{"formula": "amorphous In-Ga-Zn-O (In:Ga:Zn = 10:1:1)", "case": "O atom (bonded to 4 In at 2.14 to 2.43 Å), defect-free, quenched sample 5", "xc": "r2SCAN", "remark": "such values missed their lab check; a learned potential made the glass", "quadrupole coupling C_Q of ¹⁷O [MHz]": -2.12, "field-gradient asymmetry η": 0.43}
{"formula": "ordered Hf0.5Zr0.5O2", "sg": "Pc", "case": "Mg_{Hf}–Sr_{Hf} complex, polar orthorhombic phase, Hf and Zr in alternate (001) planes, charge -1, spin 1/2, about C1 symmetry, nucleus: O with 1 O at 1.33 Å, 1 Mg at 2.13 Å and 1 Zr at 2.27 Å, with the most spin", "xc": "HSE06", "remark": "this charge is never the stable one", "isotropic ¹⁷O hyperfine coupling a [MHz]": -40.2, "axial ¹⁷O hyperfine coupling b (A∥ = a + 2b) [MHz]": -80.0, "quadrupole coupling eQVzz/h of ¹⁷O [MHz]": -14.8, "field-gradient asymmetry η": 0.84, "net spin on the atom (in its Voronoi cell) [electrons]": 0.447, "net s spin on the atom (in its PAW sphere) [electrons]": 0.008}